First-principles data

Crystal & Symmetry & Case & Theory & Remark & Result \\
\hline
ordered Cd$_{0.25}$Zn$_{0.75}$O & Amm2 & - & rSCAN & - & electron band mass 0.15 m0 \\
cobalt aluminide (CoAl) & P$\bar{3}$m1 & - & PBEsol & - & magnetic moment per atom 0.72 μB/atom \\
ordered FeNi$_2$Ge$_{0.5}$Si$_{0.5}$ & P4/mmm & +2% biaxial strain in the (001) plane & PBE & - & magnetic moment per atom 0.74 μB/atom \\
zinc orthotellurate (Zn$_3$TeO$_6$) & R3 & -3.6% biaxial strain in the (0001) plane & PBEsol & doubtful & direction-averaged hole mass m$_h$ (harmonic mean) 1.688 m0; strain energy 31.59 meV per atom \\